Within RPBE//r²SCAN+rVV10, the reaction AlI* + F* + SiI4(g) → AlI2* + SiFI3(g) at a top Al atom (originally bonded to 3 F and 3 O) on fluorinated α-Al2O3(0001) with 10.2 F/nm² (in a rebuilt form of the surface, 1.37 nm² cell) (remark: not checked against measurements; a state may be metastable; the starting site has a lower form; the surface has many rebuilt forms, and lower ones may exist) is found to have a ΔE_uptake of the ligand of -0.04 eV.
The reaction La(acac)* + F* + Sn(acac)2(g) → La(acac)2* + SnF(acac)(g) at a top La atom (originally bonded to 9 F) on LaF3(0001) (1.33 nm² cell) was studied in RPBE//r²SCAN+rVV10 (remark: not checked against measurements; a state may be metastable), where its ΔE_uptake of the ligand equals 0.54 eV.
The reaction Sc(OCH3)2* + F* + Si(CH3)3(OCH3)(g) → Sc(OCH3)3* + SiF(CH3)3(g) at a top Sc atom (originally bonded to 5 F) on ScF3(100) (5-fold-coordinated site) (1.62 nm² cell) was studied in RPBE//r²SCAN+rVV10 (remark: not checked against measurements; a state may be metastable), where its ΔE_uptake of the ligand equals 0.76 eV.
Within r²SCAN+rVV10, the reaction Mg* + Cl* + H(Me2amd)(g) → Mg(Me2amd)* + HCl(g) (Me2amd = N,N'-dimethylacetamidinate) at a top Mg atom (originally bonded to 5 Cl) on MgCl2(10-14) slab (1.56 nm² cell) (remark: not checked against measurements) is found to have a ΔE_uptake of the ligand of 0.41 eV.
Within r²SCAN+rVV10, the reaction AlCl2* + F* + SiCl4(g) → AlCl3* + SiFCl3(g) at a top Al atom (originally bonded to 5 F) on α-AlF3(11-20) (1.39 nm² cell) (remark: not checked against measurements; a state may be metastable) is found to have a ΔE_uptake of the ligand of 0.49 eV.
Within ωB97M-V//r²SCAN+rVV10, the reaction Zr* + TMEDA(g) → Zr(TMEDA)* (TMEDA = tetramethylethylenediamine) at a top Zr atom (originally bonded to 6 F) on β-ZrF4(100) surface (1.54 nm² cell) (remark: not checked against measurements) is found to have a ΔE_uptake of the ligand of -2.19 eV.
The reaction ZrH3* + F* + SiH4(g) → ZrH4* + SiH3F(g) at a top Zr atom (originally bonded to 6 F) on β-ZrF4(100) surface (1.54 nm² cell) was studied in r²SCAN+rVV10 (remark: not checked against measurements), where its ΔE_uptake of the ligand equals 1.08 eV.
Within ωB97M-V//r²SCAN+rVV10, the reaction Zn(acac)* + F* + Hacac(g) → Zn(acac)2* + HF(g) at a top Zn atom (originally bonded to 5 F) on ZnF2(110) slab (1.65 nm² cell) (remark: not checked against measurements; a state may be metastable; crowded by its periodic images) is found to have a ΔE_uptake of the ligand of 0.24 eV.